DFT results

Within RPBE-D3//r2SCAN+rVV10, HCHO on amorphous HfO2 with 6.7 OH/nm² (coverage 0.84 per nm², reacted: CH3O2 (with OH from the surface, on Hf)) (remark: not checked against measurements; one small patch, and a learned potential made the glass; other products may be lower) is found to have a reactive adsorption energy from the gas (negative if exothermic) of -0.85 eV.